Relaxed structures from a DFT study of Mn on Al's site at the As core of the 90° Shockley partial in AlAs (F-43m)

They can include metastable forms and reference structures, such as a clean host or a free molecule. Learned potentials proposed many of the starting structures, and made any amorphous part.

The defect in the dipole's cell (Al287As288Mn, net moment 4 μB), relaxed in r2SCAN:
576
Lattice="19.6482 -19.728 0.0167 22.0094 19.728 -0.0284 0 0 16.0645" pbc="T T T"
Al 22.73 -16.024 0.013
As 15.677 -13.565 0.016
Al 18.001 -12.739 0.014
As 10.988 -10.259 0.021
As 17.977 -10.273 0.01
Al 20.299 -9.453 0.007
As 20.34 -6.989 0.007
As 27.223 -7.006 0.001
Al 22.659 -6.162 0.003
Al 29.532 -6.224 0.021
Al 8.612 -6.138 0.019
As 29.588 -3.763 0.013
As 8.523 -3.677 0.022
As 22.792 -3.698 0
Al 3.821 -2.869 0.009
Al 18.212 -2.869 0
As 3.485 -0.415 0.042
As 35.469 2.825 0.02
As 21.196 2.874 -0.005
As 14.41 3.017 -0.008
Al 23.528 3.711 -0.007
Al 37.794 3.694 -0.001
Al 16.696 3.763 0.002
As 30.654 6.114 0.037
As 16.757 6.202 0.009
As 23.638 6.17 -0.002
Al 19.055 7.006 0.001
Al 25.969 6.984 0.005
Al 32.99 6.98 0.003
As 12.157 9.428 -0.01
As 26.002 9.449 0
As 19.069 9.456 0.007
Al 14.461 10.223 0.028
Al 21.372 10.281 -0.005
Al 28.33 10.273 0.013
As 21.329 12.738 -0.012
As 28.301 12.741 -0.004
Al 16.724 13.487 -0.004
Al 23.635 13.566 -0.012
Al 18.881 16.832 -0.018
Al 7.93 0.428 0.071
Al 30.645 3.627 0.101
As 14.432 12.665 0.071
Al 31.901 -3.036 0.214
Al 13.983 0.619 0.256
As 32.42 -0.636 0.68
Al 11.669 0.621 1.39
As 34.668 -0.61 1.715
As 12.264 -3.581 1.866
As 28.843 -0.474 1.946
Al 24.372 0.426 1.934
As 10.974 2.941 1.934
As 16.968 -16.857 2.028
Al 19.275 -16.024 2.021
As 19.173 -13.562 2.017
As 26.064 -13.52 1.992
Al 14.477 -12.76 2.026
Al 21.48 -12.74 2.014
As 14.477 -10.274 2.015
As 21.451 -10.279 2.012
As 28.336 -10.271 1.999
Al 23.756 -9.45 2.01
Al 30.653 -9.52 2.011
Al 9.83 -9.402 2.036
Al 16.813 -9.447 2.019
As 30.643 -7.09 2.014
As 16.856 -6.975 2.022
As 23.788 -6.993 2.009
As 9.843 -6.908 2.025
Al 19.195 -6.16 2.016
Al 26.097 -6.184 2.006
Al 12.194 -6.068 1.956
As 5.033 -3.676 2.027
As 19.33 -3.696 2.019
As 26.194 -3.723 2.001
Al 35.137 -3.008 2
Al 21.671 -2.861 2.005
Al 28.502 -2.932 2.015
Al 14.708 -2.817 1.988
As 22.018 -0.41 1.986
Al 17.549 0.411 2.034
Al 39.335 0.41 1.996
As 4.223 2.869 2.001
As 17.772 2.87 2.009
As 24.697 2.876 1.991
Al 34.215 3.603 2.047
Al 20.075 3.706 2.009
Al 27.067 3.677 2.002
Al 6.477 3.764 1.976
Al 13.242 3.806 1.978
As 27.145 6.147 2.008
As 34.144 6.102 1.996
As 13.3 6.237 2.009
As 20.181 6.164 2.009
Al 8.71 7.021 1.966
Al 15.61 6.994 2.017
Al 22.491 6.998 2.008
As 15.615 9.435 2.032
As 29.517 9.444 2.021
As 22.524 9.459 2.006
Al 17.911 10.26 2.016
Al 24.841 10.286 2.007
As 17.869 12.711 2.017
As 24.812 12.751 2
Al 20.161 13.545 1.997
Al 27.132 13.587 2.006
As 20.048 15.995 1.98
Al 22.329 16.847 1.979
As 22.022 19.302 1.96
Al 32.934 -6.302 2.12
Al 7.355 -2.801 2.063
As 15.274 -0.421 2.066
Al 4.641 0.425 2.054
As 31.775 2.778 2.15
Al 29.493 6.955 2.051
As 7.018 -0.351 2.183
As 32.887 -3.872 2.252
Al 31.091 0.403 2.454
As 11.804 -0.393 3.684
Mn 35.773 0.43 3.807
Al 11.198 -2.765 3.931
As 38.179 -0.457 3.939
Al 27.702 0.415 3.901
As 20.437 -16.858 4.025
Al 22.731 -16.025 4.028
As 15.685 -13.555 4.026
As 22.627 -13.569 4.022
Al 18.004 -12.735 4.023
Al 24.922 -12.739 4.016
As 10.992 -10.27 4.036
As 17.983 -10.271 4.022
As 24.884 -10.289 4.017
Al 20.303 -9.453 4.02
Al 27.186 -9.489 4.009
Al 13.318 -9.402 4.017
As 27.186 -7.051 4.015
As 20.344 -6.992 4.019
As 13.339 -6.91 3.997
Al 29.503 -6.335 4.021
Al 22.66 -6.163 4.016
Al 15.699 -6.123 4.028
Al 8.684 -6.013 4.034
As 29.496 -3.916 4.005
As 15.803 -3.654 4.039
As 22.786 -3.703 4.012
As 36.286 -3.743 4.036
As 8.715 -3.494 4.038
Al 3.789 -2.878 4.024
Al 18.188 -2.852 4.025
Al 25.105 -2.878 4.006
As 3.443 -0.426 4.01
As 25.397 -0.423 3.979
Al 1.119 0.414 3.996
Al 14.099 0.395 4.042
Al 20.919 0.422 4.028
As 28.216 2.838 4.032
As 14.33 2.866 3.966
As 21.212 2.874 4.012
As 35.427 2.91 4.031
As 7.565 3.016 3.998
Al 16.629 3.691 4.008
Al 23.542 3.709 4.003
Al 37.757 3.701 3.994
Al 9.863 3.796 3.958
As 16.726 6.148 4.021
As 9.86 6.237 3.963
As 23.652 6.173 4.01
Al 12.159 7.024 4.011
Al 19.029 6.975 4.016
Al 25.983 6.997 4.013
Al 32.995 6.964 4.02
As 19.056 9.43 4.017
As 12.153 9.457 4.017
As 26.025 9.471 4.011
Al 14.469 10.217 4.046
Al 21.358 10.268 4.014
Al 28.357 10.314 4.021
As 21.317 12.725 4.008
As 28.362 12.803 4.007
Al 16.721 13.532 4.026
Al 23.62 13.555 4.005
As 23.498 16.011 3.993
Al 18.908 16.855 3.985
As 18.576 -0.41 4.083
As 30.653 6.103 4.08
As 14.453 12.65 4.086
Al 30.636 3.614 4.151
Al 31.711 -3.039 4.26
Al 8.046 0.618 4.268
As 31.205 -0.619 4.795
Al 10.368 0.611 5.373
As 28.889 -0.618 5.774
As 34.829 -0.467 5.923
Al 39.317 0.403 5.925
As 10.986 2.94 5.936
As 16.952 -16.862 6.022
Al 19.264 -16.031 6.031
As 19.165 -13.568 6.033
As 26.063 -13.521 6.037
Al 14.512 -12.719 6.031
Al 21.475 -12.746 6.032
As 21.444 -10.285 6.03
As 28.339 -10.27 6.017
As 14.492 -10.245 6.023
Al 23.75 -9.46 6.024
Al 30.649 -9.496 6.042
Al 9.83 -9.405 6.042
Al 16.827 -9.438 6.028
As 16.869 -6.974 6.024
As 23.776 -7.005 6.026
As 9.842 -6.911 6.037
Al 19.204 -6.16 6.027
Al 26.085 -6.212 6.025
Al 12.189 -6.063 6.024
As 26.161 -3.76 6.021
As 5.008 -3.707 6.022
As 19.338 -3.701 6.024
As 12.249 -3.573 6.024
Al 28.473 -3.036 6.002
Al 21.677 -2.866 6.023
Al 35.129 -2.905 6.037
Al 7.317 -2.815 6.024
As 22.028 -0.417 6.033
Al 24.349 0.439 6.006
As 4.214 2.875 6.023
As 17.747 2.865 6.021
As 24.679 2.886 6.02
Al 13.273 3.733 5.98
Al 20.064 3.695 6.016
Al 27.036 3.701 6.017
Al 34.281 3.726 6.042
Al 6.48 3.76 6.024
As 13.295 6.183 6.002
As 20.174 6.156 6.022
As 27.135 6.166 6.028
As 34.19 6.189 6.04
Al 8.713 7.016 5.978
Al 15.598 6.977 6.029
Al 22.488 6.987 6.018
As 15.611 9.421 6.05
As 22.52 9.448 6.02
As 29.513 9.46 6.035
Al 17.909 10.246 6.024
Al 24.838 10.272 6.019
As 17.875 12.695 6.02
As 24.801 12.734 6.011
Al 20.161 13.548 6.018
Al 27.119 13.564 6.009
As 20.045 16.001 6.003
Al 22.327 16.853 6.002
As 22.027 19.311 5.986
As 30.644 -7.061 6.05
Al 32.947 -6.29 6.104
Al 14.663 -2.795 6.065
As 6.742 -0.415 6.085
Al 4.471 0.414 6.053
Al 17.377 0.42 6.077
Al 29.481 6.978 6.063
As 32.918 -3.855 6.188
As 14.99 -0.349 6.191
As 31.954 2.829 6.175
Al 32.637 0.444 6.485
As 10.216 -0.408 7.666
Al 10.838 -2.789 7.934
Al 27.945 0.419 7.905
Al 35.951 0.385 7.875
Al 9.882 3.785 7.936
As 20.434 -16.855 8.043
Al 22.728 -16.022 8.042
As 15.678 -13.562 8.042
As 22.633 -13.562 8.041
Al 18.002 -12.738 8.042
Al 24.921 -12.703 8.033
As 17.978 -10.271 8.041
As 24.9 -10.254 8.035
Al 20.299 -9.451 8.038
Al 27.209 -9.453 8.025
Al 13.324 -9.424 8.036
As 20.341 -6.988 8.039
As 27.231 -7 8.034
As 13.365 -6.946 8.014
Al 22.66 -6.161 8.035
Al 8.61 -6.133 8.046
Al 15.717 -6.148 8.035
As 36.278 -3.797 8.019
As 8.52 -3.674 8.041
As 15.847 -3.689 8.032
As 22.793 -3.697 8.032
As 29.61 -3.747 8.047
Al 3.812 -2.872 8.039
Al 18.209 -2.87 8.037
Al 25.117 -2.864 8.022
As 18.561 -0.425 8.042
As 25.558 -0.418 7.952
As 38.27 -0.433 7.976
Al 1.107 0.416 8.049
Al 7.933 0.411 8.03
Al 20.888 0.423 8.022
As 35.469 2.832 8.038
As 7.634 2.88 7.999
As 21.193 2.874 8.03
As 28.246 2.86 8.003
As 14.407 3.014 8.014
Al 23.526 3.711 8.026
Al 37.795 3.697 8.014
Al 16.692 3.759 8.031
As 9.856 6.222 7.979
As 16.756 6.199 8.038
As 23.637 6.169 8.032
Al 12.164 6.992 8.007
Al 19.053 7.005 8.031
Al 25.968 6.984 8.037
Al 32.988 6.984 8.043
As 12.157 9.428 8.019
As 26.001 9.448 8.032
As 19.067 9.455 8.035
Al 21.37 10.279 8.029
Al 28.329 10.273 8.043
As 21.326 12.735 8.027
As 28.3 12.74 8.025
Al 16.724 13.49 8.026
Al 23.631 13.562 8.021
As 23.515 16.02 8.011
Al 18.883 16.833 8.007
As 10.988 -10.255 8.059
Al 29.542 -6.213 8.052
As 3.445 -0.423 8.098
Al 30.645 3.629 8.123
As 30.653 6.116 8.071
Al 14.461 10.223 8.057
As 14.433 12.666 8.1
Al 31.93 -3.014 8.253
Al 13.974 0.618 8.282
As 32.477 -0.609 8.78
Al 11.632 0.636 9.354
As 34.777 -0.614 9.788
As 12.25 -3.564 9.901
As 10.977 2.955 9.936
As 16.977 -16.846 10.048
As 19.172 -13.559 10.049
As 26.071 -13.533 10.027
Al 21.481 -12.737 10.045
As 14.475 -10.279 10.048
As 21.451 -10.278 10.044
As 28.338 -10.274 10.03
Al 30.655 -9.52 10.04
Al 23.757 -9.449 10.043
As 30.645 -7.089 10.045
As 23.79 -6.993 10.041
Al 19.194 -6.163 10.048
Al 26.099 -6.184 10.037
Al 12.19 -6.058 9.992
As 26.197 -3.723 10.031
Al 35.155 -3.044 10.045
Al 21.67 -2.862 10.036
Al 28.505 -2.932 10.043
Al 14.698 -2.825 10.024
As 28.844 -0.473 9.968
As 22.018 -0.411 10.02
Al 24.372 0.426 9.965
Al 39.319 0.427 10.002
As 4.235 2.871 10.032
As 17.761 2.868 10.043
As 24.695 2.875 10.024
Al 34.205 3.584 10.048
Al 6.496 3.749 9.979
Al 20.068 3.704 10.042
Al 27.064 3.677 10.033
Al 13.245 3.814 9.994
As 27.142 6.147 10.041
As 34.148 6.085 10.037
As 13.3 6.243 10.035
As 20.177 6.162 10.041
Al 8.715 7.017 9.986
Al 15.611 6.994 10.045
Al 22.488 6.995 10.041
As 22.523 9.456 10.04
Al 17.912 10.256 10.046
Al 24.84 10.283 10.039
As 17.87 12.707 10.046
As 24.81 12.748 10.033
Al 20.159 13.549 10.034
Al 27.13 13.581 10.034
As 20.039 16.006 10.02
Al 22.325 16.847 10.015
As 21.997 19.302 10.02
Al 19.287 -16.018 10.051
Al 14.478 -12.765 10.052
Al 16.812 -9.451 10.05
Al 9.829 -9.401 10.069
As 16.856 -6.979 10.055
As 9.842 -6.907 10.053
As 5.029 -3.681 10.056
As 19.33 -3.699 10.053
Al 7.354 -2.827 10.081
As 15.223 -0.42 10.121
Al 4.627 0.426 10.076
Al 17.516 0.411 10.081
Al 29.489 6.958 10.081
As 15.616 9.434 10.062
As 29.516 9.446 10.053
Al 32.938 -6.307 10.15
As 7.02 -0.369 10.162
As 31.766 2.783 10.184
As 32.895 -3.874 10.289
Al 31.078 0.409 10.502
As 11.657 -0.365 11.707
Al 27.703 0.413 11.928
Al 35.733 0.415 11.913
Al 24.925 -12.742 12.045
As 24.886 -10.292 12.048
Al 27.188 -9.493 12.04
Al 13.317 -9.406 12.048
As 27.185 -7.055 12.046
As 13.338 -6.911 12.027
Al 22.659 -6.165 12.047
As 29.491 -3.921 12.035
As 22.786 -3.705 12.042
Al 25.104 -2.88 12.035
Al 11.166 -2.779 11.967
As 3.457 -0.425 12.048
As 25.399 -0.424 12.007
As 38.118 -0.423 11.957
Al 1.123 0.421 12.035
As 14.31 2.875 11.997
As 21.208 2.873 12.045
As 35.452 2.86 12.043
As 7.604 3.024 12.03
Al 16.622 3.689 12.042
Al 23.539 3.707 12.036
Al 37.795 3.695 12.023
Al 9.901 3.812 11.96
As 9.863 6.245 11.994
As 23.649 6.17 12.043
Al 12.164 7.026 12.039
Al 19.027 6.972 12.048
Al 25.98 6.995 12.046
As 19.055 9.427 12.049
As 12.152 9.457 12.049
As 26.023 9.468 12.044
Al 21.357 10.268 12.047
As 21.317 12.727 12.041
As 28.357 12.798 12.039
Al 23.623 13.555 12.037
As 23.502 16.014 12.026
Al 18.88 16.851 12.019
As 20.447 -16.853 12.057
Al 22.742 -16.02 12.056
As 15.676 -13.568 12.057
As 22.629 -13.566 12.054
Al 18.002 -12.744 12.056
As 10.991 -10.276 12.068
As 17.979 -10.279 12.054
Al 20.3 -9.458 12.052
As 20.343 -6.996 12.05
Al 29.502 -6.34 12.053
Al 15.699 -6.128 12.061
Al 8.68 -6.034 12.064
As 36.283 -3.773 12.079
As 15.801 -3.659 12.071
As 8.704 -3.517 12.062
Al 3.795 -2.88 12.055
Al 18.186 -2.856 12.057
As 18.567 -0.412 12.114
Al 14.025 0.415 12.08
Al 20.914 0.421 12.059
As 28.215 2.837 12.064
As 16.72 6.147 12.053
As 30.649 6.109 12.113
Al 32.994 6.957 12.052
Al 14.47 10.21 12.077
Al 28.353 10.309 12.053
As 14.451 12.642 12.119
Al 16.725 13.501 12.062
Al 7.946 0.628 12.213
Al 30.628 3.626 12.18
Al 31.705 -3.048 12.289
As 31.179 -0.63 12.813
Al 10.497 0.639 13.586
As 28.874 -0.624 13.809
As 34.802 -0.48 13.944
As 12.246 -3.574 14.049
Al 28.463 -3.044 14.032
Al 24.353 0.437 14.035
Al 39.288 0.415 13.987
As 10.972 2.989 13.985
Al 13.29 3.743 14.025
Al 20.061 3.694 14.048
As 13.29 6.188 14.038
Al 8.717 7.015 14.017
Al 22.487 6.987 14.05
As 24.806 12.738 14.043
Al 20.16 13.554 14.047
Al 27.125 13.565 14.043
As 20.039 16.016 14.031
Al 22.327 16.855 14.032
As 22.005 19.313 14.008
As 16.958 -16.855 14.064
Al 19.276 -16.03 14.065
As 19.163 -13.568 14.067
As 26.069 -13.525 14.066
Al 14.513 -12.729 14.069
Al 21.474 -12.747 14.064
As 14.491 -10.254 14.053
As 21.442 -10.287 14.062
As 28.339 -10.273 14.05
Al 23.747 -9.461 14.054
Al 30.65 -9.5 14.076
Al 9.829 -9.408 14.074
Al 16.825 -9.444 14.061
As 30.641 -7.065 14.083
As 16.869 -6.98 14.056
As 23.772 -7.007 14.057
As 9.841 -6.913 14.071
Al 32.945 -6.3 14.138
Al 19.204 -6.163 14.058
Al 26.082 -6.216 14.056
Al 12.189 -6.069 14.054
As 26.153 -3.765 14.051
As 5.017 -3.701 14.055
As 19.34 -3.705 14.054
Al 21.678 -2.868 14.053
Al 35.126 -2.941 14.071
Al 7.338 -2.846 14.057
Al 14.663 -2.797 14.095
As 6.836 -0.414 14.12
As 22.033 -0.42 14.058
Al 4.518 0.428 14.066
Al 17.364 0.421 14.101
As 4.23 2.881 14.051
As 17.741 2.865 14.053
As 24.68 2.885 14.051
Al 27.036 3.7 14.05
Al 34.282 3.692 14.094
Al 6.496 3.759 14.074
As 20.173 6.156 14.055
As 27.134 6.164 14.06
As 34.196 6.16 14.06
Al 15.599 6.976 14.065
Al 29.478 6.979 14.098
As 15.611 9.42 14.084
As 22.521 9.448 14.051
As 29.511 9.46 14.068
Al 17.912 10.239 14.059
Al 24.839 10.274 14.051
As 17.879 12.687 14.058
As 32.908 -3.865 14.219
As 14.961 -0.344 14.208
As 31.944 2.833 14.199
Al 32.582 0.446 14.492
As 10.205 -0.427 15.785
Al 27.943 0.416 15.948
Al 35.925 0.372 15.939
As 13.367 -6.952 16.041
Al 10.849 -2.821 15.977
As 25.556 -0.42 15.984
As 38.251 -0.435 16.027
Al 20.895 0.423 16.044
As 28.246 2.857 16.035
Al 9.876 3.793 16.02
As 9.855 6.227 16.023
As 23.522 16.025 16.038
As 20.437 -16.856 16.073
As 22.633 -13.563 16.07
Al 24.919 -12.703 16.063
As 24.896 -10.255 16.063
Al 27.205 -9.457 16.059
Al 13.326 -9.428 16.066
Al 15.718 -6.148 16.065
As 36.277 -3.8 16.056
As 15.85 -3.689 16.059
Al 25.116 -2.866 16.055
As 18.571 -0.425 16.054
Al 1.128 0.418 16.06
As 7.629 2.89 16.057
Al 12.165 6.993 16.051
